Relaxed structures from a DFT study of interstitial Mn at the perfect screw dislocation in Si (Fd-3m)

They can include metastable forms and reference structures, such as a clean host or a free molecule. Learned potentials proposed many of the starting structures, and made any amorphous part.

The defect in the dipole's cell (MnSi576, charge +2, net moment 4.2 μB), relaxed in r2SCAN:
577
Lattice="20.3435 -18.8596 1.9249 19.8426 18.8596 -1.9245 0 0 15.3992" pbc="T T T"
Si 28.891 9.817 -0.957
Si 13.284 8.966 -0.691
Si 26.657 9.073 -0.732
Si 13.277 6.61 -0.625
Si 15.504 9.77 -0.553
Si 24.413 13.01 -0.577
Si 17.763 5.875 -0.462
Si 24.439 5.928 -0.531
Si 19.981 6.681 -0.451
Si 19.975 9.039 -0.494
Si 22.195 9.844 -0.537
Si 15.507 12.128 -0.521
Si 22.191 12.203 -0.485
Si 17.724 12.931 -0.445
Si 17.79 3.521 -0.319
Si 17.705 15.287 -0.313
Si 19.914 16.105 -0.292
Si 13.568 -0.452 0.049
Si 15.732 0.363 -0.027
Si 39.054 0.387 0.016
Si 28.805 0.567 -0.013
Si 19.85 18.457 -0.042
Si 5.597 0.442 0.081
Si 24.644 -3.499 0.395
Si 13.502 -2.81 0.361
Si 5.487 2.787 0.36
Si 34.52 3.473 0.39
Si 26.867 -2.686 0.531
Si 32.293 2.659 0.514
Si 11.317 -3.7 0.645
Si 7.718 3.511 0.609
Si 11.306 -6.019 0.719
Si 7.71 5.886 0.704
Si 29.133 -6.669 0.835
Si 30.017 6.67 0.843
Si 30.021 9.03 0.92
Si 9.054 -6.684 1.043
Si 9.925 9.017 0.969
Si 9.925 6.653 1.05
Si 31.341 -5.894 1.18
Si 27.763 3.653 1.226
Si 27.771 5.983 1.167
Si 12.158 9.766 1.186
Si 25.546 9.851 1.237
Si 31.347 -3.497 1.27
Si 12.202 2.678 1.349
Si 14.409 5.843 1.343
Si 25.545 12.216 1.299
Si 6.764 -2.663 1.377
Si 16.631 6.643 1.438
Si 23.323 6.707 1.404
Si 16.627 9 1.387
Si 23.319 9.066 1.371
Si 18.847 9.804 1.43
Si 14.381 12.912 1.389
Si 4.547 -3.486 1.5
Si 33.588 -2.807 1.53
Si 25.571 2.792 1.529
Si 14.423 3.485 1.492
Si 21.104 5.904 1.481
Si 18.841 12.16 1.473
Si 21.058 12.967 1.462
Si 10.284 -0.549 1.604
Mn 30.38 -0.542 1.556
Si 18.915 2.736 1.638
Si 21.127 3.547 1.615
Si 21.032 15.322 1.604
Si 33.444 -0.465 1.817
Si 23.36 -0.38 1.92
Si 2.197 0.418 1.906
Si 12.403 0.355 1.884
Si 18.986 0.385 1.907
Si 25.536 0.437 1.86
Si 35.684 0.374 1.915
Si 16.779 -0.431 1.956
Si 6.678 -0.338 2.027
Si 19.157 -16.12 2.184
Si 21.369 -15.305 2.204
Si 21.279 -3.538 2.21
Si 16.83 -2.784 2.188
Si 21.348 -12.949 2.336
Si 19.088 -6.699 2.34
Si 14.617 -3.588 2.291
Si 23.491 -2.724 2.259
Si 35.65 2.714 2.269
Si 4.362 3.576 2.285
Si 16.88 -12.221 2.375
Si 23.567 -12.146 2.41
Si 16.874 -9.86 2.426
Si 23.566 -9.787 2.442
Si 19.096 -9.057 2.384
Si 14.63 -5.943 2.422
Si 21.307 -5.894 2.352
Si 14.653 -13.022 2.465
Si 25.787 -6.623 2.515
Si 10.153 -2.772 2.512
Si 12.414 -9.09 2.623
Si 25.786 -8.98 2.579
Si 12.415 -6.741 2.631
Si 28.027 -3.484 2.58
Si 31.146 3.479 2.564
Si 28.025 -5.857 2.703
Si 8.813 2.869 2.655
Si 31.148 5.848 2.696
Si 8.71 0.563 2.932
Si 28.893 9.829 2.899
Si 7.934 -5.865 3.034
Si 11.058 5.85 3.041
Si 32.506 -6.738 3.1
Si 28.776 0.536 3.114
Si 28.902 2.853 3.088
Si 26.664 6.711 3.148
Si 26.664 9.071 3.138
Si 7.946 -3.496 3.155
Si 30.22 -2.725 3.247
Si 11.06 3.483 3.183
Si 13.282 6.634 3.226
Si 13.278 8.996 3.157
Si 24.44 5.932 3.326
Si 15.504 9.779 3.295
Si 22.192 9.838 3.31
Si 15.501 12.136 3.326
Si 24.409 13 3.262
Si 17.756 5.868 3.385
Si 19.975 6.676 3.395
Si 19.971 9.033 3.352
Si 22.188 12.196 3.361
Si 17.719 12.939 3.403
Si 34.719 -3.591 3.45
Si 3.397 -2.717 3.48
Si 15.563 2.698 3.473
Si 17.779 3.511 3.525
Si 24.457 3.577 3.454
Si 17.7 15.296 3.539
Si 36.93 -2.785 3.55
Si 22.246 2.768 3.56
Si 19.909 16.108 3.561
Si 3.244 -0.377 3.82
Si 26.721 -0.375 3.786
Si 36.866 -0.432 3.786
Si 15.603 0.356 3.831
Si 22.295 0.417 3.829
Si 39.077 0.387 3.832
Si 19.835 18.459 3.826
Si 13.378 -0.458 3.931
Si 20.104 -0.402 3.856
Si 5.408 0.438 3.897
Si 32.478 0.367 3.895
Si 22.496 -16.092 4.103
Si 18.03 -15.344 4.141
Si 17.95 -3.569 4.127
Si 20.161 -2.754 4.106
Si 24.626 -3.499 4.248
Si 13.488 -2.802 4.21
Si 5.474 2.797 4.21
Si 18.005 -12.987 4.28
Si 24.689 -12.929 4.337
Si 20.226 -12.181 4.27
Si 20.219 -9.823 4.311
Si 15.753 -6.726 4.334
Si 22.433 -6.662 4.301
Si 17.972 -5.925 4.26
Si 34.52 3.492 4.258
Si 13.537 -12.243 4.438
Si 15.756 -9.084 4.367
Si 22.441 -9.021 4.353
Si 24.654 -5.859 4.4
Si 26.847 -2.695 4.384
Si 30.373 -0.524 4.383
Si 32.296 2.694 4.4
Si 26.911 -12.147 4.508
Si 13.536 -9.889 4.502
Si 26.911 -9.792 4.52
Si 11.256 -3.525 4.459
Si 7.658 3.686 4.495
Si 11.265 -5.9 4.555
Si 7.67 6.005 4.569
Si 29.147 -6.68 4.691
Si 30.017 6.652 4.689
Si 29.141 -9.041 4.764
Si 9.93 9.025 4.819
Si 30.019 9.017 4.764
Si 9.05 -6.667 4.901
Si 9.922 6.667 4.894
Si 31.397 -6.006 5.007
Si 27.798 5.894 5.034
Si 31.432 -3.68 5.099
Si 27.803 3.522 5.126
Si 12.16 9.773 5.058
Si 25.531 9.871 5.082
Si 6.772 -2.694 5.197
Si 12.212 2.649 5.226
Si 14.407 5.832 5.189
Si 16.627 8.999 5.234
Si 23.313 9.068 5.221
Si 25.531 12.226 5.151
Si 14.387 12.909 5.249
Si 4.552 -3.502 5.337
Si 14.43 3.469 5.345
Si 21.096 5.907 5.329
Si 16.63 6.639 5.287
Si 23.314 6.71 5.254
Si 18.848 9.804 5.277
Si 18.844 12.163 5.319
Si 21.063 12.972 5.309
Si 33.616 -2.804 5.383
Si 25.575 2.785 5.383
Si 8.689 0.533 5.452
Si 18.906 2.737 5.483
Si 21.117 3.551 5.462
Si 21.041 15.329 5.45
Si 33.681 -0.452 5.706
Si 6.57 -0.371 5.732
Si 18.969 0.385 5.73
Si 25.648 0.44 5.701
Si 16.778 -0.433 5.757
Si 23.436 -0.375 5.774
Si 2.198 0.416 5.802
Si 35.841 0.368 5.776
Si 12.298 0.324 5.877
Si 19.165 -16.123 6.028
Si 21.377 -15.314 6.048
Si 16.823 -2.784 6.028
Si 14.612 -3.593 6.136
Si 21.284 -3.532 6.065
Si 23.498 -2.719 6.12
Si 35.68 2.707 6.112
Si 4.359 3.574 6.141
Si 21.353 -12.957 6.183
Si 16.883 -12.211 6.229
Si 19.098 -9.051 6.237
Si 19.09 -6.694 6.194
Si 21.309 -5.889 6.205
Si 14.661 -13.011 6.328
Si 23.573 -12.156 6.26
Si 16.877 -9.853 6.279
Si 23.564 -9.8 6.291
Si 14.63 -5.948 6.262
Si 12.407 -9.089 6.446
Si 25.791 -9.02 6.424
Si 12.406 -6.731 6.433
Si 25.783 -6.659 6.361
Si 28.008 -3.52 6.421
Si 8.82 2.755 6.362
Si 31.123 3.483 6.442
Si 10.162 -2.881 6.504
Si 28.01 -5.883 6.552
Si 31.136 5.853 6.556
Si 28.89 9.818 6.742
Si 10.264 -0.576 6.782
Si 30.414 -0.627 6.837
Si 7.917 -5.861 6.892
Si 11.041 5.845 6.884
Si 32.51 -6.733 6.99
Si 7.915 -3.495 7.033
Si 30.26 -2.934 6.963
Si 11.028 3.477 7.005
Si 26.649 6.732 6.957
Si 13.285 8.964 7.004
Si 26.654 9.08 6.964
Si 28.914 2.755 7.063
Si 13.278 6.609 7.071
Si 15.504 9.768 7.145
Si 24.411 13.012 7.12
Si 17.761 5.877 7.237
Si 24.436 5.93 7.168
Si 19.979 6.683 7.248
Si 19.972 9.041 7.204
Si 22.194 9.845 7.161
Si 15.508 12.125 7.177
Si 22.189 12.205 7.214
Si 34.724 -3.598 7.305
Si 3.414 -2.718 7.322
Si 15.578 2.708 7.332
Si 24.447 3.574 7.3
Si 17.724 12.931 7.254
Si 36.931 -2.785 7.411
Si 22.235 2.768 7.403
Si 17.789 3.522 7.379
Si 17.707 15.286 7.389
Si 19.915 16.104 7.409
Si 32.444 0.327 7.606
Si 22.273 0.415 7.648
Si 13.567 -0.451 7.748
Si 3.369 -0.375 7.68
Si 20.071 -0.402 7.691
Si 26.658 -0.38 7.719
Si 36.897 -0.436 7.681
Si 15.732 0.365 7.671
Si 39.078 0.389 7.707
Si 19.852 18.456 7.662
Si 5.594 0.441 7.779
Si 22.491 -16.09 7.962
Si 18.046 -15.335 7.987
Si 17.939 -3.564 7.974
Si 20.15 -2.754 7.953
Si 28.769 0.542 8.001
Si 18.016 -12.981 8.127
Si 20.233 -12.178 8.116
Si 17.963 -5.921 8.109
Si 24.638 -3.509 8.098
Si 13.502 -2.81 8.06
Si 5.485 2.786 8.059
Si 34.533 3.476 8.093
Si 24.69 -12.93 8.196
Si 20.223 -9.822 8.159
Si 15.751 -9.081 8.218
Si 22.444 -9.021 8.201
Si 15.744 -6.723 8.186
Si 22.435 -6.664 8.151
Si 24.657 -5.866 8.244
Si 26.859 -2.703 8.243
Si 32.315 2.656 8.217
Si 13.526 -12.228 8.291
Si 11.317 -3.7 8.344
Si 7.717 3.508 8.309
Si 26.905 -12.132 8.406
Si 13.523 -9.863 8.351
Si 26.907 -9.783 8.397
Si 11.306 -6.019 8.418
Si 7.709 5.882 8.404
Si 29.148 -6.684 8.541
Si 30.015 6.675 8.544
Si 29.144 -9.045 8.619
Si 30.021 9.034 8.619
Si 9.054 -6.683 8.742
Si 9.926 9.009 8.671
Si 9.924 6.647 8.751
Si 31.375 -5.949 8.882
Si 27.752 3.687 8.932
Si 27.763 6.008 8.864
Si 12.164 9.743 8.894
Si 25.542 9.858 8.934
Si 31.385 -3.593 8.973
Si 12.202 2.679 9.049
Si 14.407 5.847 9.044
Si 25.543 12.22 8.998
Si 6.763 -2.662 9.077
Si 16.63 6.643 9.138
Si 23.32 6.71 9.103
Si 16.626 9 9.087
Si 23.317 9.068 9.07
Si 18.846 9.804 9.13
Si 14.385 12.9 9.093
Si 4.545 -3.484 9.199
Si 33.599 -2.813 9.23
Si 25.568 2.795 9.228
Si 14.422 3.488 9.193
Si 21.101 5.906 9.18
Si 18.84 12.161 9.175
Si 21.057 12.967 9.163
Si 10.284 -0.548 9.303
Si 18.912 2.737 9.338
Si 21.123 3.549 9.315
Si 21.03 15.322 9.307
Si 33.547 -0.465 9.516
Si 23.334 -0.38 9.622
Si 2.198 0.417 9.609
Si 12.403 0.355 9.583
Si 18.979 0.386 9.609
Si 25.5 0.436 9.553
Si 35.748 0.362 9.612
Si 16.775 -0.43 9.656
Si 6.674 -0.338 9.727
Si 19.165 -16.119 9.882
Si 21.374 -15.304 9.902
Si 21.276 -3.539 9.91
Si 16.829 -2.783 9.888
Si 21.35 -12.949 10.035
Si 19.087 -6.698 10.04
Si 14.617 -3.587 9.991
Si 23.486 -2.723 9.958
Si 35.67 2.706 9.964
Si 4.361 3.575 9.986
Si 16.885 -12.217 10.075
Si 23.568 -12.148 10.11
Si 16.876 -9.858 10.126
Si 23.566 -9.79 10.142
Si 19.098 -9.056 10.084
Si 14.63 -5.942 10.122
Si 21.306 -5.894 10.051
Si 14.662 -13.021 10.166
Si 25.789 -6.631 10.213
Si 10.153 -2.771 10.211
Si 12.414 -9.087 10.323
Si 25.785 -8.986 10.279
Si 12.415 -6.739 10.33
Si 28.037 -3.504 10.277
Si 31.159 3.492 10.251
Si 28.026 -5.871 10.4
Si 8.812 2.868 10.356
Si 31.155 5.857 10.393
Si 28.79 0.574 10.493
Si 8.709 0.563 10.632
Si 28.893 9.833 10.597
Si 7.934 -5.864 10.733
Si 11.058 5.848 10.744
Si 32.519 -6.772 10.81
Si 28.913 2.878 10.77
Si 26.656 6.73 10.842
Si 26.66 9.084 10.836
Si 7.946 -3.495 10.854
Si 30.263 -2.819 10.881
Si 11.059 3.482 10.885
Si 13.282 6.631 10.934
Si 13.278 8.993 10.87
Si 24.438 5.936 11.024
Si 15.505 9.775 10.999
Si 22.192 9.838 11.011
Si 15.501 12.131 11.031
Si 24.409 13 10.963
Si 34.723 -3.605 11.145
Si 17.756 5.869 11.086
Si 19.975 6.676 11.096
Si 19.971 9.033 11.053
Si 22.188 12.196 11.062
Si 17.718 12.937 11.108
Si 3.395 -2.718 11.182
Si 15.562 2.699 11.174
Si 17.778 3.512 11.226
Si 24.453 3.58 11.15
Si 17.696 15.294 11.244
Si 36.93 -2.79 11.254
Si 22.243 2.77 11.26
Si 19.906 16.107 11.265
Si 26.772 -0.336 11.426
Si 3.241 -0.378 11.525
Si 36.882 -0.437 11.5
Si 15.602 0.357 11.533
Si 22.286 0.42 11.532
Si 32.544 0.371 11.526
Si 39.085 0.384 11.545
Si 19.832 18.457 11.539
Si 13.377 -0.457 11.631
Si 20.098 -0.401 11.559
Si 5.406 0.437 11.6
Si 30.443 -0.582 11.659
Si 22.495 -16.093 11.804
Si 18.041 -15.341 11.839
Si 17.95 -3.567 11.827
Si 20.161 -2.753 11.806
Si 24.637 -3.486 11.94
Si 13.488 -2.801 11.91
Si 5.473 2.796 11.912
Si 34.534 3.494 11.946
Si 18.012 -12.984 11.979
Si 24.688 -12.931 12.037
Si 20.231 -12.178 11.969
Si 20.223 -9.819 12.01
Si 15.755 -6.723 12.034
Si 22.438 -6.656 11.999
Si 17.973 -5.923 11.959
Si 13.543 -12.236 12.135
Si 15.759 -9.08 12.066
Si 22.445 -9.016 12.052
Si 24.661 -5.849 12.094
Si 26.857 -2.664 12.055
Si 32.316 2.689 12.075
Si 26.91 -12.151 12.208
Si 13.54 -9.883 12.201
Si 26.909 -9.796 12.219
Si 11.256 -3.523 12.158
Si 7.657 3.686 12.196
Si 11.265 -5.897 12.254
Si 7.669 6.005 12.27
Si 29.145 -6.692 12.389
Si 30.021 6.661 12.382
Si 29.138 -9.049 12.465
Si 9.928 9.025 12.521
Si 30.02 9.023 12.462
Si 9.05 -6.664 12.6
Si 9.921 6.667 12.596
Si 31.398 -6.037 12.71
Si 27.798 5.913 12.718
Si 31.417 -3.72 12.775
Si 27.8 3.55 12.788
Si 12.155 9.779 12.771
Si 25.532 9.871 12.786
Si 6.773 -2.695 12.897
Si 12.212 2.648 12.927
Si 14.408 5.83 12.894
Si 16.628 8.997 12.937
Si 23.313 9.067 12.922
Si 25.532 12.226 12.853
Si 4.553 -3.502 13.038
Si 14.431 3.468 13.048
Si 21.097 5.907 13.03
Si 16.63 6.638 12.99
Si 23.315 6.709 12.955
Si 18.849 9.803 12.979
Si 18.846 12.161 13.021
Si 14.383 12.907 12.952
Si 21.065 12.971 13.01
Si 33.596 -2.833 13.072
Si 25.581 2.793 13.076
Si 8.69 0.533 13.152
Si 18.907 2.737 13.183
Si 21.118 3.552 13.162
Si 21.042 15.328 13.151
Si 33.651 -0.48 13.381
Si 6.571 -0.371 13.433
Si 18.97 0.385 13.435
Si 25.678 0.448 13.364
Si 16.779 -0.433 13.459
Si 23.456 -0.369 13.459
Si 2.196 0.415 13.51
Si 35.814 0.358 13.479
Si 12.298 0.324 13.578
Si 19.167 -16.124 13.73
Si 16.824 -2.784 13.728
Si 21.378 -15.313 13.751
Si 14.613 -3.591 13.836
Si 21.29 -3.527 13.763
Si 23.506 -2.712 13.812
Si 35.672 2.701 13.809
Si 4.359 3.575 13.842
Si 21.355 -12.956 13.884
Si 16.888 -12.208 13.927
Si 19.102 -9.048 13.936
Si 19.094 -6.691 13.894
Si 21.314 -5.885 13.903
Si 14.667 -13.008 14.023
Si 23.573 -12.154 13.96
Si 16.88 -9.85 13.978
Si 23.566 -9.797 13.991
Si 14.631 -5.946 13.962
Si 12.409 -9.084 14.144
Si 25.792 -9.015 14.122
Si 12.407 -6.727 14.132
Si 25.784 -6.652 14.056
Si 27.997 -3.503 14.095
Si 30.337 -0.583 14.115
Si 8.821 2.755 14.062
Si 31.148 3.502 14.112
Si 28.008 -5.87 14.239
Si 10.163 -2.881 14.204
Si 31.144 5.867 14.248
Si 10.264 -0.576 14.482
Si 7.918 -5.861 14.592
Si 30.242 -2.871 14.594
Si 11.041 5.845 14.585
Si 32.5 -6.721 14.703
Si 7.916 -3.496 14.733
Si 28.933 2.813 14.704
Si 11.028 3.478 14.706
Si 26.655 6.722 14.66
Si 34.711 -3.6 15
Si 3.416 -2.719 15.023
Si 15.58 2.705 15.032
Si 24.452 3.571 14.998
Si 36.919 -2.785 15.115
Si 22.24 2.767 15.102
Si 32.345 0.335 15.237
Si 22.294 0.414 15.342
Si 3.374 -0.375 15.382
Si 20.085 -0.401 15.389
Si 26.682 -0.36 15.404
Si 36.861 -0.435 15.391
Si 22.49 -16.09 15.665
Si 18.04 -15.339 15.687
Si 17.943 -3.562 15.674
Si 20.155 -2.752 15.652
Si 18.013 -12.984 15.827
Si 20.232 -12.179 15.816
Si 22.439 -6.659 15.85
Si 17.966 -5.919 15.808
Si 24.69 -12.928 15.897
Si 20.224 -9.821 15.859
Si 15.754 -9.077 15.917
Si 22.445 -9.018 15.901
Si 15.747 -6.72 15.885
Si 24.662 -5.858 15.941
Si 13.532 -12.219 15.985
Si 13.526 -9.857 16.049
Si 26.905 -12.128 16.106
Si 26.907 -9.776 16.096
Si 29.143 -9.034 16.318
